Calculated properties

α-cristobalite SiO2(101) with 4.9 single silanols per nm², band of the bend of CH bonded to two C and Ru (mixed with the Si-O stretch of OH bonded to Ru and Si; the 5th highest in wavenumber of 5 such; 6 modes per cell) at the reacting site after the step O-H* + RuCp2 → O-Ru(C5H5)* + CpH, 1.6 nm² cell
functional: r2SCAN+rVV10
remark: not checked against measurements; the product may have lower forms
infrared intensity I_⊥ (per cell, field perpendicular to the surface plane): 29 km/mol

β-Si3N4(0001) (NH2: 6.0 nm⁻², NH: 6.0 nm⁻²), band of the twist of NH2 bonded to two Si (mixed with the Mo-N stretch of N bonded to Mo and Si; one mode per cell) at the reacting site before the step N-MoF5* + N2H4 → N-MoF4(NHNH2)* + HF (earlier: MoF6 binds at N-H and loses F as HF; one surface proton had also moved), slab model with a cell area of 1.5 nm²
functional: PBEsol
remark: not checked against measurements; rough, from few k-points
in-plane IR intensity per cell (x + y): 160 km/mol

amorphous Al2O3 with a surface OH density of 7.2 nm⁻², band of the O-H stretch of OH bonded to Al (the higher in wavenumber of 2 such; one mode per cell) at the reacting site before the step O-H* + HfCl4 → O-HfCl3* + HCl, slab model with a cell area of 1.1 nm²
functional: PBEsol
remark: not checked against measurements; one small patch, and a learned potential made the glass; other bonds also changed, which the equation doesn't show; rough, from few k-points
in-plane IR intensity per cell (x + y): 32 km/mol

clean (111) surface of iridium, band of the antisymmetric Mo-O stretch of O bonded to Ir and Mo (one mode per cell) at the reacting site before the step MoO2Cl* → MoO2* + Cl* (earlier: MoO2Cl2 dissociates at its bond to Cl), slab model with a cell area of 1.0 nm²
functional: r2SCAN+rVV10
remark: not checked against measurements
infrared intensity I_⊥ (per cell, field perpendicular to the surface plane): 0.0 km/mol

hydroxylated monoclinic HfO2(-111), with 2.3 terminal OH and 2.3 bridging OH per nm², band of the bend of OH bonded to two Hf (the highest in wavenumber of 3 such; one mode per cell) at the reacting site after the step O-H* + HfBr4 → O-HfBr3* + HBr, 1.3 nm² cell
functional: r2SCAN+rVV10
remark: not checked against measurements; the product may have lower forms
infrared intensity I_⊥ (per cell, field perpendicular to the surface plane): 0.7 km/mol

amorphous InGaZnO4 with a surface OH density of 6.9 nm⁻², band of the Ga-O stretch of OH bonded to Ga (the lower in wavenumber of 2 such; one mode per cell) at the reacting site before the step O-H* + Si(OEt)4 → O-Si(OEt)3* + EtOH, slab model with a cell area of 1.2 nm²
functional: r2SCAN+rVV10
remark: not checked against measurements; one small patch, and a learned potential made the glass
infrared intensity I_⊥ (per cell, field perpendicular to the surface plane): 22 km/mol

clean (0001) surface of ruthenium, band of the symmetric C-H stretch of CH3 bonded to C (2 modes per cell) at the reacting site after the step SiH3(NiPr2) → SiH3* + NiPr2*, slab model with a cell area of 1.0 nm²
functional: r2SCAN+rVV10
remark: not checked against measurements; the product may have lower forms
infrared intensity I_⊥ (per cell, field perpendicular to the surface plane): 14 km/mol

Si(100)-(2×1):H with one H bonded to each Si of every dimer, band of the C-C stretch of CH3 bonded to C (mixed with the rock of CH3 bonded to C; bend of CH bonded to two C and Ru; the lower in wavenumber of 2 such; one mode per cell) at the reacting site after the step Si-H* + Ru(EtCp)(dmpd) → Si-Ru(EtCp)* + Hdmpd (dmpd = 2,4-dimethylpentadienyl), slab model with a cell area of 1.2 nm²
functional: r2SCAN+rVV10
remark: not checked against measurements; the product may have lower forms
infrared intensity I_⊥ (per cell, field perpendicular to the surface plane): 0.0 km/mol

bare Co(0001), band of the symmetric Co-O stretch of O bonded to three Co and Mo (mixed with the Mo-O stretch of O bonded to three Co and Mo; one mode per cell) at the reacting site after the step MoOCl4 → MoOCl3* + Cl*, 0.8 nm² cell
functional: r2SCAN+rVV10
remark: not checked against measurements; the product may have lower forms
infrared intensity I_⊥ (per cell, field perpendicular to the surface plane): 0.7 km/mol

bare bixbyite In2O3(111), band of the Hf-Cl stretch of Cl bonded to Hf (the lower in wavenumber of 2 such; one mode per cell) at the reacting site after the step HfCl4 → HfCl3* + Cl*, 1.8 nm² cell
functional: rev-vdW-DF2
remark: not checked against measurements; the product may have lower forms
infrared intensity I_⊥ (per cell, field perpendicular to the surface plane): 23 km/mol

hydroxylated hexagonal La2O3(0001) surface with 10.0 OH/nm², band of the O-H stretch of OH bonded to two La (one mode per cell) at the reacting site after the step O-H* + MoO2Cl2 → O-MoO2Cl* + HCl, slab model with a cell area of 1.2 nm²
functional: rev-vdW-DF2
remark: not checked against measurements; one of several forms of this termination; the product may have lower forms
infrared intensity I_⊥ (per cell, field perpendicular to the surface plane): 11 km/mol